Computed values

In the lab, ZnBr2 (I41/acd) shows a = 11.434, c = 21.8 Å. At the HSE06 level, ZnBr₂ (zinc bromide) [I4₁/acd, No. 142] (remark: it relaxed far from the starting structure) shows an a-axis length of 12.669 Å and a lattice parameter c of 21.363 Å.